First-principles data

Calculations on the post-reaction complex of the gas-phase protolysis Hf(CH3O)4 + HI → Hf(CH3O)3I + CH3OH (singlet state) with ωB97X-D3(BJ) yield a r_H–O (bond formed during the reaction) of 0.97 angstrom and a MBO(H–O) for the bond formed during the reaction of 0.93. Calculations on the reactant complex of the gas-phase reaction Mo(MeCp)(CO)(NO) + Si(OH)(OSiH3)3 → MoH(OSi(OSiH3)3)(MeCp)(CO)(NO) (singlet; second reactant: a molecular model of a lone silanol; surface modeled: silica) with ωB97X-D3(BJ) yield a distance between the H and O atoms whose bond is broken in the reaction of 0.96 angstrom, a H-O Mayer bond order (bond broken by the reaction) of 0.92, a r_Mo–H (bond formed during the reaction) of 3.82 angstrom, a MBO(Mo–H) for the bond formed during the reaction of 0.00, a r_Mo–O (bond formed during the reaction) of 3.92 angstrom and a MBO(Mo–O) for the bond formed during the reaction of 0.00.